Calculated properties

compound & case & method & remark & result \\
\hline
GaN(0001), with three Cl for every four top Ga atoms & etch step *GaCl2 + HF(g) → *GaCl2-F + H (on 1 N) (HF splitting its H-F bond), 1.05 nm² slab cell & RPBE//r2SCAN+rVV10 & not checked against measurements; other bonds change too; the polar slab has an unscreened field; the product isn't quite the equation's & reaction energy from the separated reactants to the product 1.18 eV \\
CH$_{2}$(a) → CH(a) + H(a) on the Ru(10$\bar{1}$5) facet & - & optB88-vdW//rev-vdW-DF2 & not checked against measurements & ΔE$_{rxn}$ (species adsorbed separately) -0.56 eV \\